Sr2ZnIn2 [C2/m, No. 12], neutral vacancy on the strontium sublattice (8-fold site), 30-site supercell, all Δμ = 0 relative to the elemental phases
functional: HSE06 hybrid DFT
remark: doubtful: it includes the strain energy of another functional's geometry
formation energy: 2.18 eV

Sr2Cu4GeP3 [P-4m2, No. 115], neutral germanium self-interstitial, 40-atom supercell
functional: r2SCAN meta-GGA
density of states within about 0.4 eV of the Fermi level: 0.281 states/eV per atom

SrS2O6 [R3, No. 146], ultrathin sheet, 3 monolayers
functional: r2SCAN+D3(BJ)
cleavage energy: 0.13 J/m2

CrPdAs [Pnma, No. 62]
functional: PBEsol+SOC
density of states within about 0.4 eV of the Fermi level: 0.362 states/eV per atom
largest spin moment on one atom: 3.023 μB
largest orbital moment on one atom, in size: 0.022 μB

MgZn4Se5 [I-4, No. 82]
functional: PET-OMat-S (machine-learned potential)
volume: 24.3 Å³/atom

Ti6PtSn [Pm-3, No. 200]
functional: EV93
density of states within about 0.4 eV of the Fermi level: 1.188 states/eV per atom

Ti2AlC MAX phase [P63/mmc, No. 194], manganese incorporated on the aluminum sublattice, Mn doping level: 12.5%
functional: DFT (PBEsol)
density of states within about 0.4 eV of the Fermi level: 0.504 states/eV per atom
spin polarisation near the Fermi level: -1.43 %
net spin moment of the cell: 3.944 μB
largest spin moment on one atom: 3.650 μB

Li3CuCl4 [R3m], neutral Cu vacancy, 32-atom cell, from the pure elements
functional: r2SCAN+rVV10
formation energy: -0.05 eV

GeS2O8 [C2/m, No. 12], neutral lithium in an interstitial position, 33-atom supercell
functional: DD-RSH-CAM
theoretical gap between filled and empty levels: 3.708 eV
net spin moment of the cell: 1 μB
largest spin moment on one atom: 0.344 μB

InGa4As5 [Cm, No. 8]
functional: HSE06 hybrid DFT
volume: 24.0 Å³/atom

CsYMnBr6 [P312, No. 149], (11-20) facet, film 3.5 angstroms in thickness
functional: HISS
ionization potential: 7.31 eV

Ti5Rh4Pd [P4/mmm, No. 123]
functional: r2SCAN+D3(BJ)
density of states within about 0.4 eV of the Fermi level: 1.076 states/eV per atom

Pt4Sn [I4/m, No. 87], (110) facet, film 8.9 angstroms in thickness
functional: r2SCAN meta-GGA
mean distance to the nearest neighbour: 2.648 Å
distance between the film's outermost nuclei: 7.671 Å
shortest distance between two atoms: 2.639 Å

2H-NbSe2, aluminum incorporated on the niobium sublattice, 1 in every 8 substituted
functional: rVV10
remark: doubtful: the cells may differ in a second way, such as a distortion that only some of them made, so their differences needn't come from the stated change
density of states within about 0.4 eV of the Fermi level: 0.695 states/eV per atom

Al2AsSb [I-42d, No. 122], lead incorporated on the aluminum sublattice, 1 in every 20 substituted
functional: HSE06 hybrid DFT
remark: doubtful: a missing or small moment may come from starting with too little spin, or none
theoretical gap between filled and empty levels: 0.000 eV

Pt3S2TeSe3, sheet
functional: HSE06 hybrid DFT
remark: doubtful: it includes the strain energy of another functional's geometry
energy of mixing from Pt3S2Se4 and Pt3S2Te4 as such sheets: 6.485 meV/atom

InGa6Sb7 [P1], neutral Sb vacancy (site 4 of 4), 28-atom cell
functional: r2SCAN meta-GGA
mean outward shift of the defect site's first shell of neighbours: -0.314 Å
largest shift of a host atom: 1.177 Å

Ba4Zn3Ge [Pmm2, No. 25]
functional: HSE06 hybrid DFT
density of states within about 0.4 eV of the Fermi level: 0.763 states/eV per atom

Ti2Ru5Al3 [P2/m, No. 10], (110) facet, film 8.3 angstroms in thickness
functional: DFT (PBEsol)
surface energy: 3.01 J/m2

CaOCl, neutral vacancy on the chlorine sublattice in a sheet, 24-atom supercell
functional: r2SCAN meta-GGA
remark: doubtful
electron affinity: 5.19 eV

Cs2LiCoC6N6 [Fm-3m, No. 225], neutral vacancy on the carbon sublattice, 32-atom supercell
functional: HSE06 hybrid DFT
theoretical widest gap near the Fermi level: 4.710 eV
theoretical gap between filled and empty levels: 4.710 eV
net spin moment of the cell: 2 μB
largest spin moment on one atom: 1.406 μB

SrCO3 [Ama2], (110) surface, 5.4 Å film
functional: HISS
theoretical smallest direct gap: 5.938 eV

Sc2CoAl3 [P63/mmc, No. 194], (10-10) facet, film 9.1 angstroms in thickness
functional: DFT (PBEsol)
work function: 3.57 eV

Mg7ZnO8 [Cm, No. 8], neutral vacancy on the oxygen sublattice (site 2 of 8), 32-site supercell, all Δμ = 0 relative to the elemental phases
functional: r2SCAN meta-GGA
formation energy: 5.85 eV